First-principles data

When In1 La1 Mg1 (No. 189) is calculated with r2SCAN, the interband ε2 (0.5 eV) is 25, the interband ε2 (0.75 eV) is 41, the interband ε2 (1 eV) is 36, the interband ε2 (1.25 eV) is 37, the interband ε2 (1.5 eV) is 36 and the interband ε2 (2 eV) is 27.
When Cu1 Ta1 Te2 (No. 11) is calculated with r2SCAN, the interband ε2 (0.5 eV) is 16, the interband ε2 (0.75 eV) is 9.9, the interband ε2 (1 eV) is 6.1, the interband ε2 (1.25 eV) is 7.5, the interband ε2 (1.5 eV) is 7.9 and the interband ε2 (2 eV) is 8.4.